| Compound | Case | Functional | Remark | Result |
|---|---|---|---|---|
| pristine ruthenium (0001) substrate | C atom (bonded to 2 H and 2 C; one of 2 alike) of intact adsorbed trimethyl(pyrrolidino)silane, coverage 0.99 per nm² | RPBE ΔSCF on r2SCAN+rVV10 geometries | its lab check passed, but had no case like this; the hole is probably overscreened in this small cell | core-level C 1s binding energy (from the Fermi level, calibrated to one measured line) 285.34 eV |
| Ir(111)-(2×2) with 0.25 ML of O in fcc sites | C atom (bonded to 2 O and C) of intact adsorbed acetic acid, coverage 0.98 per nm² | r2SCAN ΔSCF on r2SCAN+rVV10 geometries | at best metastable, as a reacted form is lower | core-level C 1s binding energy (from the Fermi level, calibrated to one measured line) 287.73 eV |
| α-cristobalite SiO2(101) with 4.9 single silanols per nm² | C atom (in C16H41N4Nb; bonded to N and 3 C) of reacted Nb(NtBu)(NEt2)3 (turned into C16H41N4Nb (with H2 from the slab, on O)), coverage 0.61 per nm² | r2SCAN ΔSCF on r2SCAN+rVV10 geometries | its lab check passed, but had no case like this; other products may be lower | core-level C 1s binding energy (from the vacuum level of the adsorbate-free surface, calibrated to one measured line) 291.60 eV |
| bare, unpassivated (-111) surface of the monoclinic polymorph of HfO<sub>2</sub> | C atom (bonded to 3 H and Al, and to Hf of the surface) of intact adsorbed AlMe2Cl, coverage 0.76 per nm² | r2SCAN ΔSCF on r2SCAN+rVV10 geometries | its lab check passed, but had no case like this | core-level C 1s binding energy (from the vacuum level of the adsorbate-free surface, calibrated to one measured line) 288.79 eV |
| Al<sub>2</sub>O<sub>3</sub>(0001) (α phase, clean surface) | C atom (bonded to H, 2 C and Ru; one of 10 alike) of intact adsorbed RuCp2, coverage 0.73 per nm² | r2SCAN ΔSCF on r2SCAN+rVV10 geometries | its lab check passed, but had no case like this | core-level C 1s binding energy (from the vacuum level of the adsorbate-free surface, calibrated to one measured line) 290.35 eV |
| amorphous InGaZnO4 with 6.9 OH per nm² | C atom (bonded to 3 H and Al; C-Al 1.97 Å) of intact adsorbed AlMe3, coverage 0.86 per nm² | PBEsol ΔSCF on r2SCAN+rVV10 geometries | its lab check passed, but had no case like this; one small patch, and a learned potential made the glass; the surface is metastable, as it has a lower form; at best metastable, as a reacted form is lower | core-level C 1s binding energy (from the vacuum level of the adsorbate-free surface, calibrated to one measured line) 287.74 eV |
| pristine molybdenum (110) substrate | C atom (bonded to H and 2 C, and to Mo of the surface) of intact adsorbed acetylacetone (enol), coverage 0.89 per nm² | PBEsol ΔSCF on r2SCAN+rVV10 geometries | its lab check passed, but had no case like this | core-level C 1s binding energy (from the Fermi level, calibrated to one measured line) 284.28 eV |
| Si(100)-(2×1), with one F on each dimer atom | C atom (in C5H5N; bonded to H, C and N) of reacted pyridine (inserted into a surface Si-Si bond), coverage 0.85 per nm² | HSE06 ΔSCF on r2SCAN+rVV10 geometries | other products may be lower | core-level C 1s binding energy (from the vacuum level of the adsorbate-free surface, calibrated to one measured line) 291.00 eV |